DFT results

| formula | functional | remark | result |
|---|---|---|---|
| P6₃/mmc MoSe₂(0001) on Cmc2₁ BaMgF₄(010) | r2SCAN+rVV10 | - | separation work 0.30 J m⁻²; shortest nearest-neighbor distance across the interface 3.08 Å; potential step due to the interface dipole 0.11 eV |
| Pnma Sr₂Sn(001) on I4̄2d AgAlS₂(110) | r2SCAN+rVV10 | - | separation work 1.11 J m⁻²; shortest nearest-neighbor distance across the interface 2.72 Å; potential step due to the interface dipole -1.64 eV |
| Fd-3m LaMg2(100) on C2/m BiSe2(10-1) | r2SCAN+rVV10 | this method failed a lab check: work of separation | separation work 2.80 J m⁻² |
| Immm CsO(011) on R3̄m CaCN₂(112̄0) | r2SCAN+rVV10 | - | separation work 0.42 J m⁻²; shortest nearest-neighbor distance across the interface 2.30 Å; potential step due to the interface dipole -1.34 eV |
| Fm3̄m PbTe(100) on R3̄m YOF(0001) | r2SCAN+rVV10 | - | separation work 0.31 J m⁻²; shortest nearest-neighbor distance across the interface 2.92 Å; potential step due to the interface dipole 0.09 eV |
| Al₃Sc(111) on a TiO₂(001) (anatase type) substrate | r2SCAN+rVV10 | this method failed its lab check | ideal work of separation (W_sep) 1.59 J m⁻²; min(W_sep, 2γ_metal) 1.59 J m⁻²; wetting angle 87 deg |
| Pnma Nb₂C(100) on R3̄c TeO₃(101̄1) | r2SCAN+rVV10 | this method failed a lab check: work of separation | separation work 5.74 J m⁻² |
| F4̄3m BeTe(110) on I4̄2d CuInS₂(110), lattice match 3 | r2SCAN+rVV10 | - | separation work 0.26 J m⁻²; distance between the closest film and substrate atoms 2.07 Å; interface dipole barrier -0.26 eV |
| P3121 BeF2(10-11) on P21/c La2SiO5(010) | r2SCAN+rVV10 | - | separation work 1.21 J m⁻²; shortest nearest-neighbor distance across the interface 1.53 Å; potential step due to the interface dipole 0.78 eV |
| Pnma Ca₂Sn(100) on P6₃mc GaN(101̄0) | r2SCAN+rVV10 | - | separation work 1.68 J m⁻²; shortest nearest-neighbor distance across the interface 2.33 Å; potential step due to the interface dipole -1.52 eV |
| Al(111) on a rock salt-type KCl(110) substrate | r2SCAN+rVV10 | this method failed a lab check: a work of adhesion's change between two substrates | ideal work of separation (W_sep) 0.29 J m⁻²; min(W_sep, 2γ_metal) 0.29 J m⁻²; wetting angle 136 deg |
| Fm3̄m Rb₂Se(111) on P3̄m1 HfSe₂(0001) | r2SCAN+rVV10 | - | separation work 0.27 J m⁻²; shortest nearest-neighbor distance across the interface 3.33 Å; potential step due to the interface dipole -2.08 eV |
| Fm3̄m LaTe(100) on I4/mmm SrO₂(001) | r2SCAN+rVV10 | this method failed a lab check: work of separation | separation work 3.31 J m⁻² |
| Cd(0001) on an anti-CdI2-type Nb₂C(0001) substrate | r2SCAN+rVV10 | - | ideal work of separation (W_sep) 2.90 J m⁻²; min(W_sep, 2γ_metal) 0.92 J m⁻²; wetting angle 0 deg; interface spacing 2.48 Å |
| Fm3̄m Pt(100) on Fm3̄m TbAs(100) | r2SCAN+rVV10 | - | separation work 3.12 J m⁻²; shortest nearest-neighbor distance across the interface 2.42 Å; interfacial contact potential 1.87 eV |
| P63/mmc Pm(0001) on R-3m Sr3V2O8(0001) | r2SCAN+rVV10 | this method failed a lab check: work of separation | separation work 1.06 J m⁻² |